DFT results

A neutral gold vacancy (site 3 of 3) in Au5Hf3 (P4/mmm) (cell size N_atoms = 32) was studied in r2SCAN, where its density of states N(E) averaged over approximately E_F ± 0.4 eV equals 0.506 states/eV per atom. Neutral hydrogen in an interstitial position in Ga2ZnLa2 (C2/m) (cell size N_atoms = 30) was studied in r2SCAN+SOC, where its density of states N(E) averaged over approximately E_F ± 0.4 eV equals 0.538 states/eV per atom. A neutral Pb vacancy in Zr5Pb3As (P63/mcm) (36-atom cell) was studied in PBEsol, where its density of states N(E) averaged over approximately E_F ± 0.4 eV equals 0.639 states/eV per atom. A neutral niobium vacancy in WNb2Si6 (C222) (cell size N_atoms = 36) was studied in r2SCAN, where its density of states N(E) averaged over approximately E_F ± 0.4 eV equals 0.269 states/eV per atom. Within rev-vdW-DF2, Sr2N2I (P-1) is found to have a density of states N(E) averaged over approximately E_F ± 0.4 eV of 0.412 states/eV per atom. Within HSE06, a gold-on-platinum substitution in a sheet of PdPtTe3S (substitution level 1/4) is found to have a density of states N(E) averaged over approximately E_F ± 0.4 eV of 0.324 states/eV per atom. Within r2SCAN+rVV10, a zinc-on-silicon substitution (next to 6 Hf and 2 Si) in HfSi2 (C2/c) (substitution level 1/20) is found to have a density of states N(E) averaged over approximately E_F ± 0.4 eV of 0.195 states/eV per atom. ordered HfTe1.5Se0.5 (Pm) was studied in r2SCAN+D3(BJ), where its density of states N(E) averaged over approximately E_F ± 0.4 eV equals 0.162 states/eV per atom and its ΔH_mix relative to HfSe2 (R-3m) and HfTe2 (R-3m) equals 7.615 meV/atom. Within PBEsol, Au substituting for Cu (next to 10 Co and 2 Cu) in Co3Cu2 (Cm) (1 in 12) is found to have a density of states N(E) averaged over approximately E_F ± 0.4 eV of 1.022 states/eV per atom, a degree of spin polarisation around E_F of -62.94 %, a total spin moment per cell of 28.41 Bohr magnetons and a maximum atom-resolved spin moment of 1.641 Bohr magnetons. Within r2SCAN+SOC, Pt substituting for Ir (site 1 of 3) in Sr2MgIr4Sb3 (C222) (1 in 12) is found to have a density of states N(E) averaged over approximately E_F ± 0.4 eV of 0.510 states/eV per atom. A magnesium-on-zinc substitution (site 2 of 2) in AlZn3Y4 (R-3m) (dopant: Mg, 8.33%) was studied in PBEsol, where its density of states N(E) averaged over approximately E_F ± 0.4 eV equals 0.815 states/eV per atom. RhIr3Y2 (R-3m) was studied in PBEsol+SOC, where its density of states N(E) averaged over approximately E_F ± 0.4 eV equals 0.741 states/eV per atom.